Simulation summary

Hf<sub>2</sub>Ru<sub>3</sub>Sn (space group P4/mmm) | r2SCAN | orbital-resolved DOS at E<sub>F</sub> for Hf 5d (eV⁻¹ per Hf atom) 0.076 | orbital-resolved DOS at E<sub>F</sub> for Ru 4d (eV⁻¹ per Ru atom) 0.37 | orbital-resolved DOS at E<sub>F</sub> for Sn 5s (eV⁻¹ per Sn atom) 0.006 | orbital-resolved DOS at E<sub>F</sub> for Sn 5p (eV⁻¹ per Sn atom) 0.059
La<sub>2</sub>ZnScSe<sub>5</sub> (space group Cmc2<sub>1</sub>) | r2SCAN | maximum ρλ over the transport axes 503 ×10⁻¹⁶ Ω m²
Rb<sub>3</sub>Pu<sub>2</sub>HfTe<sub>6</sub> (space group C2/m) | r²SCAN+rVV10 | principal EFG component V<sub>zz</sub> at the Hf site -2.81 ×10²¹ V/m² | asymmetry parameter η of the Hf EFG tensor 0.39 | magnitude of e²qQ/h at the Hf site 229 MHz | highest-frequency Hf NQR line 48.2 MHz
YHg (space group Pm-3m) | r2SCAN | 400–700 nm absorption cross section per volume of a sphere in water in the small-particle limit 16 μm²/μm³ | 700–1350 nm absorption cross section per volume of a sphere in water in the small-particle limit 7.8 μm²/μm³